Q: What does HSE06 on r2SCAN geometries give for the (111) ISF in indium arsenide [F-43m] (under 2% compressive biaxial strain in the plane) (remark: not checked against measurements)?
A: The fault energy is 21.2 mJ/m².

Q: What does PBEsol on r2SCAN geometries give for the embedded four-layer slab with cubic stacking on (0001) in boron nitride [P6_3mc] (both faces together) (remark: not checked against measurements)?
A: The fault energy is -402 mJ/m².

Task: estimate the PBEsol on r2SCAN geometries result for the CTB on (111) in scandium trialuminide [Pm-3m] (under 3% compressive strain along the plane's normal, counting the work against that constant stress) (remark: not checked against measurements).
Answer: fault energy 50.8 mJ/m²

Q: What does PBEsol on r2SCAN geometries give for the I2 stacking fault on (0001) in Ti [P63/mmc] (under 2% compressive biaxial strain in the plane) (remark: not checked against measurements)?
A: The fault energy is 312 mJ/m².

Task: estimate the PBEsol on r2SCAN geometries result for the (0001) I1 intrinsic stacking fault in gallium nitride [P6_3mc] (under 2% compressive biaxial strain in the plane) (remark: not checked against measurements).
Answer: fault energy 18.6 mJ/m²

Task: estimate the PBEsol on r2SCAN geometries result for the antiphase boundary with (110) as its boundary plane in aluminum arsenide [F-43m] (after sliding sideways from the ideal structure, with 10×10²⁰ free holes per cm³) (remark: not checked against measurements).
Answer: fault energy 719 mJ/m²

Task: estimate the HSE06 on r2SCAN geometries result for the antiphase boundary with (110) as its boundary plane in boron arsenide [F-43m] (after sliding sideways from the ideal structure, under 2% tensile biaxial strain in the plane) (remark: not checked against measurements).
Answer: fault energy 293 mJ/m²

Q: What does HSE06 on r2SCAN geometries give for the antiphase boundary with (110) as its boundary plane in indium phosphide [F-43m] (after sliding sideways from the ideal structure, under 3% compressive strain along the plane's normal, counting the work against that constant stress) (remark: not checked against measurements)?
A: The fault energy is 471 mJ/m².